[PBEsol] LaAl2Ge2 [P-3m1], Cd substituting for Al, 1 in 12: ΔE_sub = 0.2 eV
[PBEsol+DMFT] YMnAlS4 [#74], Ga on the Al site (Ga_Al), 1 of 4 replaced (remark: not the ground state): largest lasting magnetic moment of any d shell in the paramagnetic regime = 4.768 Bohr magnetons, largest unscreened (instantaneous) d-shell local moment = 4.793 Bohr magnetons
[PET-OMAD-S (machine-learned potential)] SrLaGe4 [#119] (remark: without LO-TO splitting): highest phonon wavenumber at q = 0 (without LO–TO splitting) = 262 cm⁻¹
[HSE06] CsNaCuP [P21/m], Se substituting for P, 1 in 8: computed max. energy gap near EF = 1.364 eV, computed ε(lowest unoccupied) − ε(highest occupied) = 0.000 eV
[MS2] Pb2ZrTiO6 [Cm], neutral O vacancy (next to 1 Pb, 1 Ti and 1 Zr), 40-atom cell (remark: doubtful): computed max. energy gap near EF = 1.259 eV
[HISS] La3AuZn2 [P4/mmm], (110) surface, 7.9 Å film: computed band gap = 0.0 eV
[DD-r2SCANH] Mg2ScSbO6 [#146], neutral vacancy on the Sb sublattice (V_Sb), 40-atom simulation cell: computed ε(lowest unoccupied) − ε(highest occupied) = 2.170 eV, net spin magnetic moment per cell = 5 Bohr magnetons, maximum atom-resolved spin moment = 0.725 Bohr magnetons
[r2SCAN+SOC] Nb2W (001) [#139], 14.6-Å-thick slab: work function = 3.9 eV
[PBEsol] Fe2NiGa [I4/mmm], (100) surface, 6.9 Å film: magnetization M = 1.3 μ_B/atom
[r2SCAN] Fe3PtNi2 (100) [#51], 3.6-Å-thick slab: electronic density of states near the Fermi level (within about 0.2 eV) = 0.843 states/eV per atom, electron spin polarization in an energy window around EF = -61.88 %, maximum atom-resolved spin moment = 3.234 Bohr magnetons
[PBEsol] Ti3Sn [#221], Bi on the Ti site (Bi_Ti), 1 of 24 replaced: ΔE_sub = 0.7 eV
[HSE03] ScAu4 (001) [#87], 4.0-Å-thick slab: work function = 4.4 eV
[HSE06] lead hexafluorozirconate [#67]: computed band gap = 6.5 eV
[r2SCAN] Y6MnSn2, (10-10)-oriented film, ≈14-Å-thick layer with the outermost Sn substituted by Ge, indices in the ordered crystal's lattice basis: electronic density of states near the Fermi level (within about 0.2 eV) = 0.631 states/eV per atom, electron spin polarization in an energy window around EF = 45.24 %, maximum atom-resolved spin moment = 3.559 Bohr magnetons
[HSE06] Au2AgZn [#166] (remark: doubtful: it includes the strain energy of another functional's geometry): enthalpy of formation = -0.1 eV per atom
[HSE06] Ca2MnBiO6 [#12] (remark: not the ground state): electronic density of states near the Fermi level (within about 0.2 eV) = 0.109 states/eV per atom, electron spin polarization in an energy window around EF = 9.22 %, maximum atom-resolved spin moment = 2.976 Bohr magnetons
[TM] HfSnTe4 [#156], I on the Te site (I_Te) (site 3 of 4), 1 of 16 replaced (remark: doubtful: it includes the strain energy of another functional's geometry): ΔE_sub = -0.3 eV
[optB88-vdW] SrCuGe (110) [#109], 12.1-Å-thick slab (remark: doubtful: it includes the strain energy of another functional's geometry): surface energy σ = 0.9 J/m2
[PBEsol] SiSn [P4322], (001) surface, 11.9 Å film, hydrogen-capped: VBM depth below vacuum = 4.8 eV
[r2SCAN] Fe4CoB2Si [#69], P on the B site (P_B), 1 of 8 replaced: lattice constant a = 7.915 Å, cell parameter along the b axis = 7.817 Å, c-axis length = 10.22 Å, ⟨dNN⟩ (dopant site, 9-fold coordination) = 2.229 Å, ΔV/V (per-atom volumes) = 1.943 %
[HSE06] NbNi4 [#74] (remark: doubtful: it includes the strain energy of another functional's geometry): enthalpy of formation = -0.1 eV per atom
[r2SCAN+D3(BJ)-ATM+SOC] Y8Ru [#189], neutral B interstitial defect (B_i), 27-atom simulation cell: electronic density of states near the Fermi level (within about 0.4 eV) = 1.153 states/eV per atom
[r2SCAN+SOC] Ta3Mo (100) [#139], 9.2-Å-thick slab: computed band gap = 0.0 eV
[r2SCAN] Hf2Zr2N3 [R3m]: lattice constant a = 3.207 Å, c-axis length = 31.83 Å